Simulation summary

| Crystal | Symmetry | Functional | Result |
|---|---|---|---|
| orthorhombic Ti₂V₂Si₃Hf | Pmmm | DFT (r2SCAN) | density 6.470 g/cm³; mean distance to the nearest neighbour 2.585 Å; lattice constant a 3.527 Å; lattice constant b 4.197 Å; lattice constant c 7.982 Å; mean distance from the Hf site to its 12 nearest neighbours 2.855 Å |
| orthorhombic AlB₃N₃Sb | Pmm2 | PBE+D3(BJ) | density 2.564 g/cm³; mean distance to the nearest neighbour 1.551 Å; lattice constant a 2.627 Å; lattice constant b 6.713 Å; lattice constant c 8.195 Å; mean distance from the Sb site to its first shell of neighbours 2.337 Å |
| orthorhombic Ge₂ZrSiO₆ | Pmm2 | DFT (PBEsol) | density 4.934 g/cm³; mean distance to the nearest neighbour 1.862 Å; lattice constant a 3.807 Å; lattice constant b 7.170 Å; lattice constant c 4.446 Å; mean distance from the Si site to its 5 nearest neighbours 1.785 Å |
| cubic Ba₂LaSbO₆ | Fm3̄m | DFT (PBE) | density 6.279 g/cm³; mean distance to the nearest neighbour 2.267 Å; lattice constant a 8.741 Å; mean distance from the La site to its 6 nearest neighbours 2.352 Å |